Within DFT (PBEsol), a single Pt adatom on Ta(110) under 3% of biaxial tension (remark: the same calculation in r2SCAN+rVV10 missed its lab check on metal adatoms) is found to have a ΔE_ads from the free atom (negative = exothermic) of -7.702 eV.

A Ga atom (bonded to 4 O; 3.49 Å from the defect) at an O vacancy (charge +2; the missing O was bonded to 1 Ga and 2 Zn; nearest metals Zn at 2.4 Å, Zn at 2.5 Å, Ga at 3.0 Å, Zn at 3.1 Å and Ga at 3.3 Å) in amorphous In-Ga-Zn oxide (In:Ga:Zn = 1:1:2) was studied in r2SCAN meta-GGA (remark: not checked against measurements; a learned potential made the glass; without the cell's charged background, about 0.2 eV higher per unit of positive charge; with the core hole its sign may differ), where its initial-state Ga 1s binding energy relative to the average for gallium in the defect-free film equals 0.07 eV and its initial-state chemical shift of the Ga 1s XPS binding energy from the same atom's defect-free value equals 0.28 eV.

Within r2SCAN on r2SCAN+rVV10 geometries, a free-standing (001) slab of polar orthorhombic (Pca21) ZrO2 with 2 cation layers (polar axis c, 1×2 cell, with 1 × (O²⁻ added on the positive face and O²⁻ taken off on the negative face) per 53 Å² cell, faces named by its polarization as cut) (remark: not checked against measurements; the film left that phase as it relaxed, and what it became depends on the search) is found to have a slab energy in excess of the bulk crystal divided by the total area of both surfaces of 1.166 J/m2, a total energy relative to the bulk m-phase (P21/c) of 1021.2 meV per cation and a vacuum level on the side the polarization points toward minus that on the opposite side of 0.00 eV.

Within LDA on r2SCAN+rVV10 geometries, a free-standing (011) slab of polar orthorhombic (Pca21) Hf0.5Zr0.5O2 with 8 cation layers (polar axis c, Hf and Zr in alternate planes, with 2 × (OH⁻ added on the positive face and H⁺ added on the negative face) per 37 Å² cell) (remark: not checked against measurements; includes the effect of the field from its faces' net charge; the bare film is only metastable; it may have no barrier to the lower form; only metastable) is found to have a reaction energy relative to the bare film per pair of charges added to the surfaces, with uptake of H2O (negative if favorable) of -2.107 eV.